First-principles data

Task: estimate the r2SCAN meta-GGA result for orthorhombic PbGe2 (Imm2, no. 44).
Answer: mass per unit volume 6.815 g/cc, average nearest-neighbour interatomic distance 2.562 Å, lattice parameter a 4.303 Å, cell parameter along the b axis 12.96 Å, lattice parameter c 6.158 Å and average nearest-neighbor distance at the 4-coordinate Pb site 2.728 Å